With ωB97M-V//ωB97X-D3(BJ), we obtain for gaseous Ir(acac)2 (name: bis(acetylacetonato)iridium) (remark: not checked against measurements) an IE_v of 6.98 eV, an adiabatic IE of 6.85 eV, a vertical electron affinity EA_v of 0.87 eV, an AEA of 0.97 eV and a vertical electron detachment energy of the anion of 1.02 eV.